| Formula | Space group | System | lab value | Functional | Remark | Result |
|---|---|---|---|---|---|---|
| CsLiCdTe2 | I-4m2, tetragonal | - | - | HSE | - | lattice parameter along the a axis 4.664 angstrom; length of lattice vector c 15.89 angstrom; ρ 4.876 g/cm³; nearest-neighbor distance averaged over all atoms 3.096 angstrom; mean Te–neighbor distance (4 nearest neighbors) 2.862 angstrom |
| 1T-VTe2 | P-3m1 | -4.5% biaxial strain in the (0001) plane | unstrained VTe2 (CdI2 type, P-3m1): a = 3.689, c = 6.405 Å | r2SCAN+D3(BJ) | - | lattice parameter along the a axis 3.531 angstrom; length of lattice vector c 6.984 angstrom; ρ 6.741 g/cm³; nearest-neighbor distance averaged over all atoms 2.691 angstrom; smallest first-neighbour distance of tellurium 2.691 angstrom; longest Te–neighbour distance in the first coordination sphere 2.691 angstrom |
| KGaPH | P3m1, trigonal | - | - | r²SCAN | - | lattice parameter along the a axis 3.923 angstrom; length of lattice vector c 5.968 angstrom; ρ 2.939 g/cm³; nearest-neighbor distance averaged over all atoms 2.053 angstrom |
| InAl3N3As | R3m, rhombohedral | biaxial ε∥ = -0.75%, (0001) plane | - | r²SCAN | - | lattice parameter along the a axis 3.359 angstrom; length of lattice vector c 34.75 angstrom; ρ 4.588 g/cm³; nearest-neighbor distance averaged over all atoms 1.995 angstrom; smallest first-neighbour distance of aluminum 1.840 angstrom; longest Al–neighbour distance in the first coordination sphere 2.010 angstrom |
| Li2SnF6 | P-31m | - | a = 4.95, c = 4.56 Å (α, Li2ZrF6 type, low-temperature phase) | r²SCAN | - | lattice parameter along the a axis 4.924 angstrom; length of lattice vector c 4.554 angstrom; ρ 4.282 g/cm³; nearest-neighbor distance averaged over all atoms 1.985 angstrom |
| Ga2SSe2 | I41md, tetragonal | - | - | r²SCAN | - | lattice parameter along the a axis 7.006 angstrom; length of lattice vector c 11.27 angstrom; ρ 3.957 g/cm³; nearest-neighbor distance averaged over all atoms 2.306 angstrom |
| beta-cristobalite SiO2 | I-42d, tetragonal | - | a = 5.07, c = 7.17 Å (β-cristobalite); SiO2 (amorphous, fused quartz): density = 2200 kg/m³, or 2.2 g/cm³ (298 K) | HSE | - | lattice parameter along the a axis 5.031 angstrom; length of lattice vector c 7.332 angstrom; ρ 2.150 g/cm³; nearest-neighbor distance averaged over all atoms 1.609 angstrom; smallest first-neighbour distance of silicon 1.609 angstrom; longest Si–neighbour distance in the first coordination sphere 1.609 angstrom |
| Sr2TiRuO6 | I4/m | at 5 GPa | - | r²SCAN | - | lattice parameter along the a axis 5.479 angstrom; length of lattice vector c 7.794 angstrom; ρ 5.964 g/cm³; nearest-neighbor distance averaged over all atoms 2.075 angstrom; smallest first-neighbour distance of titanium 1.933 angstrom; longest Ti–neighbour distance in the first coordination sphere 1.937 angstrom |
| Pb4CdSTe4 | R3m | - | - | GGA-PBEsol | - | lattice parameter along the a axis 4.420 angstrom; length of lattice vector c 53.86 angstrom; ρ 8.110 g/cm³; nearest-neighbor distance averaged over all atoms 3.078 angstrom |
| AlB2N2P | P3m1, trigonal | - | - | r2SCAN+D3(BJ) | - | lattice parameter along the a axis 2.654 angstrom; length of lattice vector c 20.32 angstrom; ρ 2.882 g/cm³; nearest-neighbor distance averaged over all atoms 1.765 angstrom |
| ScNiC2 | Amm2, orthorhombic | - | - | r²SCAN | - | lattice parameter along the a axis 3.282 angstrom; cell length b 4.429 angstrom; length of lattice vector c 5.819 angstrom; ρ 5.012 g/cm³; nearest-neighbor distance averaged over all atoms 1.773 angstrom |
| CdIn2SiAs4 | I-42m, tetragonal | - | - | r²SCAN | - | lattice parameter along the a axis 6.013 angstrom; length of lattice vector c 11.58 angstrom; ρ 5.312 g/cm³; nearest-neighbor distance averaged over all atoms 2.472 angstrom |
| Rb2LiBi | Cmcm, orthorhombic | biaxial ε∥ = +2%, (001) plane | - | HSE | - | lattice parameter along the a axis 11.49 angstrom; cell length b 9.104 angstrom; length of lattice vector c 6.533 angstrom; ρ 3.761 g/cm³; nearest-neighbor distance averaged over all atoms 3.312 angstrom; smallest first-neighbour distance of bismuth 2.767 angstrom |
| chalcopyrite ZnGeAs2 | - | biaxial ε∥ = +3.6%, (001) plane | unstrained ZnGeAs2 (chalcopyrite, I-42d): a = 5.672, c = 11.153 Å (298 K), density = 5.32 g/cm³ | r²SCAN | - | lattice parameter along the a axis 5.877 angstrom; length of lattice vector c 10.82 angstrom; ρ 5.115 g/cm³; nearest-neighbor distance averaged over all atoms 2.472 angstrom; smallest first-neighbour distance of germanium 2.465 angstrom; longest Ge–neighbour distance in the first coordination sphere 2.465 angstrom |
| WPd2Ag | P4/mmm, tetragonal | - | - | r²SCAN | - | lattice parameter along the a axis 2.797 angstrom; length of lattice vector c 7.945 angstrom; ρ 13.48 g/cm³; nearest-neighbor distance averaged over all atoms 2.745 angstrom; smallest first-neighbour distance of silver 2.797 angstrom; longest Ag–neighbour distance in the first coordination sphere 2.881 angstrom |
| YbHgSn | P63mc | - | - | r²SCAN | doubtful: two programs disagree under PBEsol | lattice parameter along the a axis 4.824 angstrom; length of lattice vector c 7.661 angstrom |